bare Ru(0001), reaction [C4H7O]* + Ru(chd)(CO)3 → [C4H7O]Ru(chd)(CO)2* + CO (Ru(chd)(CO)3 = tricarbonyl(1,3-cyclohexadiene)ruthenium) at a full inhibitor layer of butanal (bound by butanal → C4H7O* + ½ H2; 3.8 per nm²), less one molecule per cell,, 1.57 nm² cell / rev-vdW-DF2//r2SCAN+rVV10 (remark: not checked against measurements; a spectator ligand has slipped on or left its metal) / E(adsorbed products) − E(separated reactants) -0.81 eV / overall reaction energy, separated reactants to separated products -0.64 eV
reaction MoH2(EtCp)2* + O* → MoH2(cyclo[C(CH2CH2)CHCHCHCH])(EtCp)* + OH* on Mo(110) / optB88-vdW//rev-vdW-DF2 (remark: this method puts whole depositions too far uphill) / reaction energy for separately adsorbed reactants and products 0.67 eV
amorphous SiO₂ surface bearing 4.1 OH groups per nm², reaction O-H* + TiBr4 → O-TiBr3* + HBr, 1.45 nm² cell / r2SCAN+rVV10 (remark: not checked against measurements; one patch of a glass that a learned potential made; the slab has a lower form) / E(adsorbed products) − E(separated reactants) -0.35 eV / overall reaction energy, separated reactants to separated products -0.01 eV / product desorption energy 0.34 eV